First-principles data

Bi2SrO6 (P-31m), (11-20) facet, thickness t = 8.4 Å by DFT-PBEsol => surface energy σ 1.02 J m-2
Sr2MoRuO6 (I4/m), (100) surface, 5.6 Å film by MACE-MPA-0 (machine-learned potential) => surface energy σ 0.83 J m-2
BN (F-43m), (110) facet, thickness t = 6.4 Å by MACE-MPA-0 (machine-learned potential) => surface energy σ 2.82 J m-2
ordered Ta0.5Nb0.5 (Cmmm), (010) facet, thickness t = 9.3 Å by DFT-PBE (remark: doubtful: it includes the strain energy of another functional's geometry) => surface energy σ 2.21 J m-2
TiSi (Cmmm), (100) facet, thickness t = 9.0 Å by DFT (LDA) (remark: doubtful: it includes the strain energy of another functional's geometry) => surface energy σ 1.94 J m-2
monoclinic HfO2 (P2_1/c), (010) facet, thickness t = 10.3 Å by DFT-PBE (remark: doubtful: it includes the strain energy of another functional's geometry) => surface energy σ 2.55 J m-2
MgZnO2 (P3m1), (11-20) surface, 6.6 Å film by PET-MAD-S 1.6+D3(BJ) (machine-learned potential) => surface energy σ 1.56 J m-2
geikielite (TiMgO3) (R-3), (11-20) facet, thickness t = 7.6 Å by DFT-PBEsol => surface energy σ 1.41 J m-2
ordered AlP0.8As0.2 (I-4), (100) facet, thickness t = 17.6 Å by DFT-PBE => surface energy σ 1.45 J m-2
MnP-type CrP (Pnma), (100) facet, thickness t = 10.7 Å by DFT (LDA) (remark: doubtful: it includes the strain energy of another functional's geometry) => surface energy σ 3.21 J m-2
CdH2 (Fm-3m), (111) facet, thickness t = 11.7 Å by PET-OMat-S (machine-learned potential) (remark: doubtful: the cells may differ in a second way, such as a distortion that only some of them made, so their differences needn't come from the stated change) => surface energy σ -0.24 J m-2
Mg3HgS2Te2 (P3m1), (11-20) facet, thickness t = 10.8 Å by DFT-PBEsol => surface energy σ 0.26 J m-2
rock-salt ZnO (Fm-3m), (110) surface, 9.1 Å film by DFT-PBEsol => surface energy σ 1.60 J m-2
ordered Zr0.5Ti0.5Si2 (Amm2), (010) facet, thickness t = 7.2 Å by DFT-PBE (remark: doubtful: it includes the strain energy of another functional's geometry) => surface energy σ 1.88 J m-2
6H-ZnS (P6_3mc), (10-10) facet, thickness t = 10.9 Å by DFT-PBEsol => surface energy σ 0.88 J m-2
InAuSb2 (P3m1), (11-20) surface, 6.4 Å film by DFT-PBEsol => surface energy σ 0.27 J m-2
white tin (Sn), (001) facet, thickness t = 4.0 Å by DFT (r2SCAN) => surface energy σ 0.53 J m-2; vs measured: Sn (I41/amd): mean surface energy = 0.68 J/m² (solid at melting point)
WGeSi (Cmcm), (001) facet, thickness t = 6.9 Å by DFT (LDA) => surface energy σ 2.25 J m-2
WMoSi4 (Cmmm), (010) surface, 15.6 Å film by DFT-PBEsol => surface energy σ 2.72 J m-2
ordered Cd0.8Hg0.2Te (I-4), (100) facet, thickness t = 15.4 Å by DFT-PBEsol => surface energy σ 0.48 J m-2
ZrAs2 (Pnma), (001) surface, 4.6 Å film by PET-OMat-S (machine-learned potential) => surface energy σ 0.93 J m-2
Bi2Ca (Cmcm), (001) facet, thickness t = 9.0 Å by r2SCAN+D3(BJ) (remark: doubtful: it includes the strain energy of another functional's geometry) => surface energy σ 0.66 J m-2
Sn2AgLi2 (I4_1/amd), (001) facet, thickness t = 9.9 Å by PET-OMat-S (machine-learned potential) => surface energy σ 0.87 J m-2
B2 AlPd (Pm-3m), (110) facet, thickness t = 4.4 Å by MEAM (force field) => surface energy σ 1.45 J m-2